DFT-HSE06 run on N(Si)2 dangling-bond defect near the Si(001)/Si4O5N2 interface, 4.6 Å into the amorphous Si4O5N2 from interface 2, total charge 0, reaction: N• + H2 → N-H + H (remark: one path at one site in one model; not checked against measurements) finished: apparent activation energy relative to the separated neutral dangling bond and gas-phase H2 = 0.30 eV, final-state energy relative to the isolated neutral dangling bond and gas-phase H2 = -0.49 eV, reaction energy from isolated reactants to isolated products = -0.50 eV